Calculated properties

SrSnOTe in Pbcm
functional: r²SCAN+rVV10
nearest neighbours (Sn–O): 2.10 Å
nearest neighbours (Sr–O): 2.58 Å
nearest neighbours (Sn–Te): 2.87 Å

Ag$_2$AuIn$_2$Pd$_2$ in No. 12
functional: DFT-r2SCAN
mean Bader basin volume (Pd): 17.3 Å³
mean Bader basin volume (Ag): 16.9 Å³
mean Bader basin volume (Au): 21.7 Å³
mean Bader basin volume (In): 17.1 Å³

MnAuGa in P-6m2
functional: DFT-r2SCAN
mean Bader charge (Mn): 0.86 e
mean Bader charge (Au): -1.02 e
mean Bader charge (Ga): 0.16 e

NH4CaCl3 in Pmc21
functional: DFT-r2SCAN
mean Bader charge (Ca): 1.60 e
mean Bader charge (N): -1.14 e
mean Bader charge (H): 0.49 e
mean Bader charge (Cl): -0.81 e

C$_8$H$_{10}$CoN$_4$O$_6$S$_2$ in No. 2
functional: r²SCAN+rVV10
electrons per atom (filled shells, Co 3d): 7.3
band centre from the valence band top (filled shells, Co 3d): -1.94 eV
electrons per atom (filled shells, C 2p): 2.1
band centre from the valence band top (filled shells, C 2p): -6.29 eV
electrons per atom (filled shells, O 2p): 4.8
band centre from the valence band top (filled shells, O 2p): -4.92 eV

Au$_3$Ge$_4$IrSr$_2$ in No. 115
functional: DFT-r2SCAN
width of hyperbolic range: 0.00 eV
mean interband ε2 from 800 to 2500 nm: 32

Ba$_2$Ga$_2$Sr in No. 71
functional: DFT-r2SCAN
remark: elastically unstable
density: 4.61 g/cm³

hawleyite (cadmium sulphide)
functional: DFT-HSE06
calculated least direct gap: 2.11 eV
calculated band gap with spin-orbit coupling: 2.10 eV
expt.: band gap = 2.42 eV (sphalerite, 298 K), band gap = 2.41 eV (cubic)

Ba7PtAg4 in Cm
functional: DFT-r2SCAN
calculated band gap with spin-orbit coupling: 0.00 eV

Ag$_5$Cl$_{12}$Hg in No. 2
functional: r²SCAN+rVV10
net magnetic moment: 0.0 μB/atom

Ca$_4$N$_{12}$P$_6$S in No. 217
functional: DFT-r2SCAN
bulk modulus: 148 GPa

FeMg$_2$NbO$_6$ in No. 146
functional: r²SCAN+U
Neel temperature: 16 K
mean field temperature: 20 K
Curie Weiss temperature: -32 K
magnon bandwidth: 2.7 meV
fastest magnon speed: 1.9 km/s
slowest magnon speed: 1.0 km/s